When neutral antisite Ni on the Gd sublattice in GdNi2O4 (I4_1/a, no. 88) (28 atoms per supercell, pure elements as reference) is calculated with r²SCAN (remark: doubtful: it includes the strain energy of another functional's geometry), the formation energy E_f is 8.45 eV.